## HfNbCN [R3m]
PET-OMat-S (machine-learned potential) results
mean atomic volume: 11.7 Å³ per atom

## ordered Mg0.2Hg0.8Se [I-4]
HISS+SOC results
mean atomic volume: 28.0 Å³ per atom

## Ca2Pt3Cu [R-3m]
PET-OMAD-S (machine-learned potential) results
E_form: -0.81 eV/atom

## GaZn2AuLa [F222]
SevenNet-0 (machine-learned potential) results
mean atomic volume: 20.4 Å³ per atom

## Al2Ga2N3P [Cm]
SOGGA results
mean atomic volume: 12.9 Å³ per atom

## ordered CdGeAs0.5PSb0.5 [C2], on the lattice of Cd2Sn2AsP2Sb
DFT (r2SCAN) results
remark: without LO-TO splitting
ω_max(Γ): 279 cm⁻¹

## Sn2As2Te5 [P-3m1], +2% biaxial strain in the (0001) plane
revPBE0 results
remark: doubtful
calculated Eg^dir: 0.788 eV

## Mo3AlV4 [Fmmm]
DFT-PBEsol results
min. optical phonon freq. at Γ (imag. as negative): 131.6 cm⁻¹